First-principles data

With hybrid DFT (HSE06), we obtain for InY2CaO (space group P4/mmm) a lowest zone-center optical phonon frequency (negative if imaginary) of 113.0 cm⁻¹. With DFT (PBEsol), we obtain for In4PN2Sb (space group P-4m2) a lowest zone-center optical phonon frequency (negative if imaginary) of 31.25 cm⁻¹. Calculations on MgLa2TiO6 (space group C2/m) (+1.2% uniaxial strain along [001]) with DFT (r2SCAN) yield a lowest zone-center optical phonon frequency (negative if imaginary) of 80.55 cm⁻¹, an average high-frequency dielectric constant of 4.856 and an orientationally averaged refractive index in the long-wavelength limit of 2.204. Calculations on InGa2AsSb2 (space group P3m1) (-4.5% biaxial strain in the (10-10) plane) with hybrid DFT (HSE06) yield a lowest zone-center optical phonon frequency (negative if imaginary) of 29.78 cm⁻¹. Calculations on HfSSe (space group P-3m1) with r²SCAN+D3(BJ) yield a lowest zone-center optical phonon frequency (negative if imaginary) of 21.38 cm⁻¹. With BLYP, we obtain for AlAgPtCu (space group F-43m) a lowest zone-center optical phonon frequency (negative if imaginary) of 101.7 cm⁻¹. With DFT (r2SCAN), we obtain for Na3TeO3F3 (space group R3) (under 3 GPa pressure) a lowest zone-center optical phonon frequency (negative if imaginary) of 140.6 cm⁻¹. With DFT (r2SCAN), we obtain for TiWP2 (space group P-3m1) a lowest zone-center optical phonon frequency (negative if imaginary) of 200.7 cm⁻¹, a phonon-limited basal-plane resistivity at room temperature of 37.13 μΩ cm, an e-ph resistivity at room temperature (I ∥ c) of 47.33 μΩ cm, an electron-phonon coupling constant λ of 0.450 and an electronic mean free path ℓ at room temperature of 5.104 nm.